Calculated properties

gas-phase dissociative electron attachment e⁻ + InCl2(OtBu) → InCl2⁻ + OtBu by r2SCAN-D4//ωB97X-D3(BJ) (remark: not checked against measurements) => thermochemical threshold E_th(0 K) -0.37 eV
gas-phase dissociative electron attachment e⁻ + Zr(iPr)(OMe)3 → Zr(iPr)(OMe)2 + OCH3⁻ by r2SCAN-D4//ωB97X-D3(BJ) (remark: not checked against measurements) => thermochemical threshold E_th(0 K) 3.40 eV